Simulation summary

With r²SCAN, we obtain for Ca$_3$Fe$_2$N$_4$ (space group Imm2) a highest phonon frequency of 869 cm-1, a highest longitudinal phonon frequency at gamma of 850 cm-1, a mean phonon frequency of 332 cm-1, a Debye temperature of the mean phonon frequency of 637 K, a widest phonon gap of 90 cm-1 and a zero point energy of 61.7 meV/atom.
With r²SCAN, we obtain for F$_6$Rb$_2$Ti (space group P6$_3$mc) a switching barrier upper bound of 462 meV/atom, a polar well depth upper bound of 39.1 meV/atom, an ideal switching field upper bound of 144 MV/cm and a non-polar reference's energy above the crystal of 462 meV/atom.